DFT results

We ran r²SCAN+rVV10 on P63/mmc AuSn(0001) on Immm CsO(010) (remark: this method failed a lab check: work of separation) and found that its separation work is 0.85 J/m^2.
When the InAs/In0.6875Al0.3125As0.6875Sb0.3125 interface, (110) orientation, at the in-plane lattice constant of InAs is calculated with HSE06+SOC, the conduction band lineup (In0.6875Al0.3125As0.6875Sb0.3125 measured from InAs) is 0.493 eV, the valence band lineup (InAs measured from In0.6875Al0.3125As0.6875Sb0.3125) is -0.159 eV, the computed band gap Eg of InAs is 0.300 eV and the computed band gap Eg of In0.6875Al0.3125As0.6875Sb0.3125 is 0.634 eV.